Computed values

Task: estimate the r2SCAN result for orthorhombic TiCu₃Te₂Se₂ in Cmm2, orthorhombic.
Answer: elastic stiffness C44 16.9 GPa, elastic stiffness C55 18.1 GPa and elastic stiffness C66 18.5 GPa

Q: What does r2SCAN give for hexagonal BaGeTeO₆ in P6̄c2, hexagonal?
A: The shear modulus μ is 47.6 GPa, the modulus of elasticity is 124 GPa, the Poisson's ratio (μ) is 0.30, the D_calc is 5.46 g/cm³, the bulk modulus −V(∂P/∂V) is 99.3 GPa and the universal anisotropy index A^U is 0.65.

Task: estimate the r2SCAN result for tetragonal PtLaSiN in P4/nmm, tetragonal.
Answer: bulk modulus K 154 GPa

Task: estimate the r2SCAN result for the 119Sn Mössbauer resonance in orthorhombic Sn₃Pd in Cmcm, orthorhombic.
Answer: mean IS (vs. CaSnO₃ or SnO₂) 2.66 mm/s